{"compound": "amorphous SiO2 with 4.1 OH per nm²", "system": "reaction O-[C4H12NSi]* + WF6 → O-WF5* + [C4H12NSi]F at a full inhibitor layer of bis(dimethylamino)dimethylsilane (bound by SiMe2(NMe2)2 + H* → SiC4H12N* + C2H7N; 2.1 per nm²), less one molecule per cell,, 1.45 nm² cell", "method": "rev-vdW-DF2//r2SCAN+rVV10", "remark": "not checked against measurements; one patch of a glass that a learned potential made; the reference layer relaxed to a lower form; the slab has a lower form", "TS energy relative to separated reactants [eV]": 1.74, "activation energy Ea referenced to the adsorbed state [eV]": 2.05, "reaction energy from the separated reactants to the adsorbed products [eV]": 0.41, "overall energy change of reaction from isolated reactants to isolated products [eV]": 0.15}